Computed values

Formula & System & Functional & Remark & Result \\
\hline
amorphous TiO2 surface with an OH density of 4.1 nm⁻² & reaction C5H7O2* + H* → Hacac at a full inhibitor layer of acetylacetone (enol) (bound by Hacac + OH* → C5H7O2* + H2O; 2.0 per nm²), supercell area of 1.46 nm² & transition-state theory on ωB97M-V//r2SCAN+rVV10 & r2SCAN+rVV10 missed its lab check on layers' densities and losses; a higher saddle may lie on the way; one patch of a glass that a learned potential made & Arrhenius activation energy Ea,f of the forward step, T = 250 °C 0.39 eV; 250 °C rate constant in the forward direction, as log10(k/s⁻¹) 9.2; log kb (base 10, backward reaction, s⁻¹) at 250 °C 11.7 \\
amorphous SiO2 with 4.1 OH per nm² & reaction C4H10O3P* + H* → BuPO3H2 at a full inhibitor layer of butylphosphonic acid (bound by BuPO3H2 + OH* → PC4H10O3* + H2O; 3.4 per nm²), 1.45 nm² cell & transition-state theory on ωB97M-V//r2SCAN+rVV10 & r2SCAN+rVV10 missed its lab check on layers' densities and losses; one patch of a glass that a learned potential made; the slab has a lower form & Arrhenius activation energy Ea,f of the forward step, T = 250 °C 2.33 eV; 250 °C rate constant in the forward direction, as log10(k/s⁻¹) -8.8 \\
amorphous HfO2 surface with an OH density of 6.7 nm⁻² & reaction C3H9OSi* + H* → C3H10OSi at a full inhibitor layer of (diethylamino)trimethylsilane (bound by SiMe3(NEt2) + H* → SiC3H9* + C4H11N; 2.5 per nm²), supercell area of 1.19 nm² & transition-state theory on rev-vdW-DF2//r2SCAN+rVV10 & r2SCAN+rVV10 missed its lab check on layers' densities and losses; one patch of a glass that a learned potential made & Arrhenius activation energy Ea,f of the forward step, T = 250 °C 1.09 eV; 250 °C rate constant in the forward direction, as log10(k/s⁻¹) 3.0; log kb (base 10, backward reaction, s⁻¹) at 250 °C 11.8; Ea for desorption of the gaseous product (Arrhenius, 250 °C) 0.70 eV; log10 of the desorption rate constant of the gaseous product in s⁻¹ at 250 °C 11.3 \\
amorphous Al2O3 with 7.2 OH per nm² & reaction C5HF6O2* + H* → Hhfac at a full inhibitor layer of hexafluoroacetylacetone (enol) (bound by Hhfac + OH* → C5HO2F6* + H2O; 2.7 per nm²), 1.11 nm² cell & transition-state theory on r2SCAN+rVV10 & this method missed its lab check on layers' densities and losses; one patch of a glass that a learned potential made; the slab has a lower form & Arrhenius activation energy Ea,f of the forward step, T = 250 °C 1.10 eV; log₁₀(Af/s⁻¹) at 250 °C 13.4; 250 °C rate constant in the forward direction, as log10(k/s⁻¹) 2.8; log kb (base 10, backward reaction, s⁻¹) at 250 °C 12.6; Ea for desorption of the gaseous product (Arrhenius, 250 °C) 0.85 eV; log10 of the product desorption prefactor in s⁻¹ (250 °C) 18.1 \\
NH2/NH-terminated amorphous Si3N4 (4.3 NH2/nm², 4.3 NH/nm²) & reaction C4H7O2* + H* → C3H8 + CO2* at a full inhibitor layer of butanoic acid (bound by nPrCOOH + NH2* → C4H7O2* + NH3; 4.3 per nm²), supercell area of 1.16 nm² & transition-state theory on r2SCAN+rVV10 & this method missed its lab check on layers' densities and losses; its edge-sharing tetrahedra may be unusually reactive; one patch of a glass that a learned potential made; the slab has a lower form & Arrhenius activation energy Ea,f of the forward step, T = 250 °C 3.49 eV; log₁₀(Af/s⁻¹) at 250 °C 13.3; 250 °C rate constant in the forward direction, as log10(k/s⁻¹) -20.3; log kb (base 10, backward reaction, s⁻¹) at 250 °C -19.4 \\